Calculations on MgWNi6 in P4/mmm, #123 with r2SCAN meta-GGA yield a Mg-site Vzz of 0.17 ×10²¹ V/m², a Mg-site field-gradient asymmetry parameter of 0.00, a modulus of the magnesium nuclear quadrupole coupling e²Qq/h of 0.817 MHz, a highest nuclear quadrupole resonance frequency of magnesium of 0.245 MHz, a W-site Vzz of 1.26 ×10²¹ V/m² and a W-site field-gradient asymmetry parameter of 0.00.
Calculations on Sr3Mn2IrO9 in P-3m1, #164 with r2SCAN+U yield a Mn-site Vzz of -0.16 ×10²¹ V/m², a Mn-site field-gradient asymmetry parameter of 0.00, a modulus of the manganese nuclear quadrupole coupling e²Qq/h of 1.30 MHz and a highest nuclear quadrupole resonance frequency of manganese of 0.390 MHz.
Calculations on ZrNi4Ag in F-43m, #216 with r2SCAN meta-GGA yield a Zr-site Vzz of 0.00 ×10²¹ V/m², a Ni-site Vzz of -1.42 ×10²¹ V/m², a Ni-site field-gradient asymmetry parameter of 0.00, a modulus of the nickel nuclear quadrupole coupling e²Qq/h of 5.57 MHz, a highest nuclear quadrupole resonance frequency of nickel of 2.79 MHz and an Ag-site Vzz of 0.00 ×10²¹ V/m².
Calculations on Ba4Sr4Ca5 in I4/m, #87 with r2SCAN meta-GGA yield a Ba-site Vzz of -2.36 ×10²¹ V/m², a Ba-site field-gradient asymmetry parameter of 0.19, a modulus of the barium nuclear quadrupole coupling e²Qq/h of 13.4 MHz, a highest nuclear quadrupole resonance frequency of barium of 6.76 MHz, a Sr-site Vzz of 1.62 ×10²¹ V/m² and a Sr-site field-gradient asymmetry parameter of 0.09.